[HSE06 with spin–orbit coupling] Ga2Te5 (I4/m, no. 87), holes: Seebeck coefficient (1e+18 cm⁻³ doping, 300 K) = 624 μV/K, Seebeck coefficient (1e+19 cm⁻³ doping, 300 K) = 426 μV/K, Seebeck coefficient (1e+20 cm⁻³ doping, 300 K) = 228 μV/K, Seebeck coefficient (1e+21 cm⁻³ doping, 300 K) = 55 μV/K